DFT results

Calculations on Cr2P2O7 (space group C2/m) with r²SCAN+U yield a calculated bandgap of 2.26 eV.
With r²SCAN+U, we obtain for cubic Al1 Ni2 O4 (space group Fd$\bar{3}$m, no. 227) a max. atomic moment of 1.49 μB, a volume magnetization μ$_{0M}$ of 0.52 T, an absolute DOS spin polarization at E$_{F}$ of 100 % and a FM stabilisation energy against the most favourable competing order of 24 meV per magnetic atom.